Task: estimate the r²SCAN+rVV10 result for rhombohedral Ti(SeO3)2 in R3.
Answer: electron DOS effective mass 12 m₀, effective density of states in the conduction band at room temperature 1e+21 cm⁻³, energy separation between the two lowest conduction bands 0.10 eV, effective mass (holes) 1.4 m₀, effective hole mass for density of states calculations 1.4 m₀ and effective DOS N_v (T = 300 K) 4e+19 cm⁻³

Task: estimate the r²SCAN result for monoclinic RaN2 in C2/c.
Answer: Fermi-level DOS including spin-orbit effects 0.16 per eV per atom